With LAK on r2SCAN geometries, we obtain for a Ga atom (bonded to 5 O at 1.85 to 2.07 Å) (the higher in coupling of 2 such) in gallium zinc oxide (amorphous, 5 Ga per 1 Zn) (quenched, defect-free, sample ID 6) (remark: such values missed their lab check; a learned potential made the glass; the sign means little, as η is near 1) a quadrupole coupling C_Q of ⁷¹Ga of 7.7 MHz.
Calculations on one adsorbed Ag atom on an Rh(111) substrate with transition-state theory on r2SCAN+rVV10 with PBEsol's prefactor (remark: this method missed its lab check on barriers; the slab's magnetism may be an artefact; only a scale, as the barrier is under 3 kT) yield a rate per path of hopping in the easiest direction (100 °C) of 8.9e+10 s⁻¹, a rate per path of hopping in the easiest direction (250 °C) of 1.9e+11 s⁻¹ and a rate per path of hopping in the easiest direction (400 °C) of 2.9e+11 s⁻¹.
With r2SCAN+rVV10, we obtain for a free-standing (001) slab of monoclinic (P21/c) Hf0.5Zr0.5O2 with 6 cation layers (Hf and Zr in alternate planes, 2×1 cell, bare, doped with 1 Ge for Hf per 53 Å² cell, dopants in the second cation layer at the face with the lower vacuum level before doping) (remark: not checked against measurements) a mean change on doping in the bond vectors of cation layer 1 (counted from the face with the higher vacuum level before doping) of 0.01 Å, a mean change on doping in the bond vectors of cation layer 2 (counted from the face with the higher vacuum level before doping) of 0.01 Å, a mean change on doping in the bond vectors of cation layer 3 (counted from the face with the higher vacuum level before doping) of 0.03 Å, a mean change on doping in the bond vectors of cation layer 4 (counted from the face with the higher vacuum level before doping) of 0.08 Å, a mean change on doping in the bond vectors of cation layer 5 (counted from the face with the higher vacuum level before doping) of 0.20 Å and a mean change on doping in the bond vectors of cation layer 6 (counted from the face with the higher vacuum level before doping) of 0.15 Å.
Calculations on the NF3/monoclinic HfO2(001) adsorption system, bare surface (molecularly adsorbed at 0.95 per nm²) with r2SCAN+rVV10 (remark: the surface is metastable, as it has a lower form; at best metastable, as a reacted form is lower in r2SCAN+rVV10) yield a net Bader charge on the adsorbate of -0.03 e and a vacuum level shift on adsorption of -0.54 eV.
With ωB97X-D3(BJ), we obtain for the gas-phase protolysis ReCl5 + (CH3)2NNH2 → Re(CH3N(CH3)NH)Cl4 + HCl an activation entropy at 298 K and 1 bar (from separated reactants, triplet path) of -193.2 J/(mol K) and a zero-point contribution to the activation enthalpy (from separated reactants, triplet path) of -5.7 kJ/mol.
Calculations on a surface Zr atom (bonded to 6 O, and to F of the adsorbate; 0.9 Å below the adsorbate-free surface's top heavy atom; one of 3 alike) beside reacted SF4 (split into F3S (on O and Zr) and F (on Zr)) on pristine (-111) facet of m-ZrO2 (coverage 0.75 × 10¹⁴ cm⁻²) with r2SCAN ΔSCF on r2SCAN+rVV10 geometries (remark: its lab check passed, but had no case like this; other products may be lower; less sure for a transition metal in a compound) yield a core-level Zr 3d5/2 binding-energy shift (relative to the substrate's own line) of 0.08 eV, an initial-state part of the Zr 3d5/2 shift (relative to the substrate's own line) of -0.09 eV and a final-state (screening) part of the Zr 3d5/2 shift (relative to the substrate's own line) of 0.17 eV.
Calculations on the dissociation of adsorbed CH3CH2I into adsorbed CH3CHI and H on PF3-precovered Ir(111) (2.9 PF3 per nm²) (slab cell with a surface area of 1.03 nm²) with rev-vdW-DF2 (remark: this method missed its lab check on clean surfaces' barriers; further bonds break past the saddle) yield an activation barrier from the adsorbed reactant of 0.99 eV and an energy of the transition state less that on the clean surface, both relative to the gas of 0.12 eV.
Calculations on a C atom (in C8H8O2Ru; bonded to H, 2 C and Ru; C-C 1.42 to 1.43 Å, C-Ru 2.16 Å; one of 2 alike) of the adsorbed product of the step Ru(chd)(CO)3 → Ru(chd)(CO)2* + CO (chd = 1,3-cyclohexadiene) on β-Si3N4(0001) termination carrying 6.0 NH2 + 6.0 NH per nm² (coverage 0.67 × 10¹⁴ cm⁻²) with PBEsol ΔSCF on r2SCAN+rVV10 geometries (remark: not checked against measurements; the product may have lower forms) yield a core-level C 1s binding-energy shift (relative to C bonded to H, 2 C and Ru in gaseous Ru(chd)(CO)3, C-C 1.43 to 1.51 Å, C-Ru 2.22 Å) of -1.32 eV.
With RPBE at r2SCAN's lattice, we obtain for the C_O–C_O complex in monoclinic gallium oxide (q = +1, 3-fold coordinated O site, Ci symmetry) a bond length C-C (at the defect) of 1.312 Å.
With HISS, we obtain for an N vacancy with added F near the interface of Si3N4 on the polar faces of GaN (amorphous Si3N4 on GaN(0001) (Ga face), interface no. 1, 5.1 Å from the interface into the Si3N4) (remark: one site in one model; includes a wider rearrangement of the stack; not checked against measurements) a binding energy (positive if bound) relative to a free F atom (charge +1 before and after) of 1.61 eV, a binding energy (positive if bound) relative to a free F atom (charge 0 before and after) of 1.80 eV, a binding energy (positive if bound) relative to a free F atom (Fermi level at mid-gap of GaN) of 3.91 eV and a binding energy (positive if bound) relative to a free F atom (Fermi level at the CBM of GaN) of 1.33 eV.
With ωB97M-V//ωB97X-D3(BJ), we obtain for gaseous Ni(OH)(dmamp) (name: (1-dimethylamino-2-methyl-2-propoxo)(hydroxo)nickel) (remark: the singlet is spin-contaminated, so the true gap is probably about twice this) an electronic energy of the singlet relative to the triplet of 0.51 eV.
With r²SCAN, we obtain for O trapped at a vacancy of C in VC (Fm-3m) (O next to 6 V, including the vacancy's formation, O taken from O2 gas, removed C referred to the pure element) (remark: not checked against measurements; run without spin, though r2SCAN would give the crystal moments) a solution energy (without zero-point energy) of -3.39 eV and a solution energy (with zero-point energy) of -3.38 eV.